Computed values

Within DFT-r2SCAN, barium zinc nitride (Ba2ZnN2) in I4/mmm is found to have a magnetic moment of 0.0 μB/atom.